First-principles data

When neutral palladium on the platinum site (site 2 of 4) in Pt9Pd2Au [P4/mmm, No. 123] (24-atom cell) is calculated with rSCAN, the density of states within about 0.4 eV of the Fermi level is 1.419 states/eV per atom.

When substitutional scandium (site 2 of 2) in 4H-metallic silver (1 in 36) is calculated with hybrid DFT (HSE06) (remark: doubtful: the k-mesh, or the interpolation on it, may be too coarse), the density of states within about 0.4 eV of the Fermi level is 0.243 states/eV per atom.

When Lu3NiGa2InGe2 [Amm2] is calculated with BEEF-vdW, the density of states within about 0.4 eV of the Fermi level is 0.421 states/eV per atom.

We ran DFT-PBEsol on a neutral Ga vacancy in V6RhGa [Pm-3] (32-atom cell) and found that its density of states within about 0.4 eV of the Fermi level is 1.127 states/eV per atom.

When substitutional nickel on the copper site in AuCu2InSn4 [P-3m1, No. 164] (1 in 8) is calculated with DFT-PBEsol, the density of states within about 0.4 eV of the Fermi level is 0.425 states/eV per atom.

We ran DFT (r2SCAN) on Mn2V2Cr3Ru [Pmmm, No. 47] (remark: doubtful) and found that its density of states within about 0.4 eV of the Fermi level is 0.422 states/eV per atom, its spin polarisation near the Fermi level is 67.14 %, its shear modulus (Hill average) is 83.28 GPa, its Young's modulus (Hill average) is 209.8 GPa, its highest zone-centre vibration of the computed cell is 295.0 cm⁻¹ and its largest spin moment on one atom is 3.515 μB.

We ran DFT (r2SCAN) on substitutional beryllium on the tin site in IrSn [P-3m1, No. 164] (1 in 18) and found that its density of states within about 0.4 eV of the Fermi level is 0.375 states/eV per atom.

We ran MGGAC on a neutral missing oxygen atom in Ra2ScPtO6 [Fm-3m, No. 225] (40-atom cell) and found that its density of states within about 0.4 eV of the Fermi level is 0.501 states/eV per atom.

When Gd substituting for Ti in anti-CdI2-type Ti2O [P-3m1] (1 in 18) is calculated with PBEsol+SOC, the density of states within about 0.4 eV of the Fermi level is 0.531 states/eV per atom, the net spin moment of the cell is 6.964 μB, the largest spin moment on one atom is 6.737 μB and the largest orbital moment on one atom, in size is 0.029 μB.

When TaFeGe [Pnma] is calculated with DFT (r2SCAN), the density of states within about 0.4 eV of the Fermi level is 0.671 states/eV per atom.

When Pb substituting for Al (site 6 of 6) in Ga2Al6N7P [P3m1] (1 in 18) is calculated with DFT-PBEsol, the density of states within about 0.4 eV of the Fermi level is 0.055 states/eV per atom.

When ScPtGa [Pnma] is calculated with r2SCAN+SOC, the density of states within about 0.4 eV of the Fermi level is 0.440 states/eV per atom.